Simulation summary

Calculations on SiO<sub>2</sub> with ATO topology at 390 K and 4 bar (binary Xe/Kr, y_Xe = 20%) with VASP (PBE-TS) yield an adsorbent selectivity of 9.72.